| Formula | Method | Remark | Result |
|---|---|---|---|
| amorphous AsSbSe (atomic ratio As:Sb:Se = 18:27:55) | r²SCAN+rVV10 | a learned potential made the glass | mean Born charge (As) 1.13 e; mean Born charge (Sb) 3.02 e; mean Born charge (Se) -1.88 e |
| amorphous Si34Se37Te29 | r²SCAN+rVV10 | a learned potential made the glass | mean Born charge (Se) -1.26 e; mean Born charge (Si) 2.00 e; mean Born charge (Te) -0.70 e |
| amorphous Si–Al–Ba–O–N (34.3 at.% Si, 4.2 at.% Al, 3.3 at.% Ba, 18 at.% O and 40.1 at.% N) | r²SCAN+rVV10 | a learned potential made the glass | mean Born charge (Al) 2.74 e; mean Born charge (Ba) 2.77 e; mean Born charge (N) -2.34 e; mean Born charge (O) -2.02 e; mean Born charge (Si) 3.21 e |
| amorphous SiC$_{0.816}$N$_{0.224}$ (mass density 2.800 g cm⁻³) | r²SCAN+rVV10 | a learned potential made the glass | mean Born charge (C) -2.59 e; mean Born charge (N) -2.95 e; mean Born charge (Si) 2.75 e |
| amorphous H50Si30N20 at 1.970 g/cm³ | r²SCAN+rVV10 | a learned potential made the glass | mean Born charge (H) -0.44 e; mean Born charge (N) -2.41 e; mean Born charge (Si) 2.33 e |
| amorphous Ti83Ta17 oxide | r²SCAN+rVV10 | a learned potential made the glass | mean Born charge (O) -2.66 e; mean Born charge (Ta) 6.62 e; mean Born charge (Ti) 5.36 e |
| amorphous Hf64Lu36 oxide | r²SCAN+rVV10 | a learned potential made the glass | mean Born charge (Hf) 4.85 e; mean Born charge (Lu) 3.76 e; mean Born charge (O) -2.45 e |
| amorphous Hf–Ta–O (29.1 at.% Hf, 3.6 at.% Ta and 67.3 at.% O) | r²SCAN+rVV10 | a learned potential made the glass | mean Born charge (Hf) 5.07 e; mean Born charge (O) -2.50 e; mean Born charge (Ta) 5.84 e |
| amorphous Hf90Al5Si5 oxynitride with 50% N | r²SCAN+rVV10 | a learned potential made the glass | mean Born charge (Al) 3.01 e; mean Born charge (Hf) 4.84 e; mean Born charge (N) -3.27 e; mean Born charge (O) -2.68 e; mean Born charge (Si) 3.41 e |
| amorphous Si76Ca24 oxynitride with 18% N | r²SCAN+rVV10 | a learned potential made the glass | mean Born charge (Ca) 2.38 e; mean Born charge (N) -2.08 e; mean Born charge (O) -1.78 e; mean Born charge (Si) 3.15 e |
| amorphous La–O–B–Si–Mg (8.1 at.% La, 57.3 at.% O, 15 at.% B, 3.1 at.% Si and 16.5 at.% Mg) | r²SCAN+rVV10 | a learned potential made the glass | mean Born charge (B) 2.10 e; mean Born charge (La) 3.92 e; mean Born charge (Mg) 2.05 e; mean Born charge (O) -1.85 e; mean Born charge (Si) 2.98 e |
| amorphous Si71Na19Al10 oxide | r²SCAN+rVV10 | a learned potential made the glass; the cells have voids | mean Born charge (Al) 2.54 e; mean Born charge (Na) 1.09 e; mean Born charge (O) -1.60 e; mean Born charge (Si) 3.08 e |